DFT results

## keithconnite (Pd20Te7), (02-21)-oriented surface
r2SCAN results
surface energy: 0.89 J/m2

## Ag3La12TlGe4S28(10-12) slab (P3)
r2SCAN results
remark: perhaps lowered by a distortion
surface energy: 0.63 J/m2

## Ti8Si (C2/m), (31-2) surface
PBEsol results
surface energy: 2.15 J/m2

## SnAg3Li3(10-10) slab (P63/m)
r2SCAN+rVV10 results
surface energy: 0.93 J/m2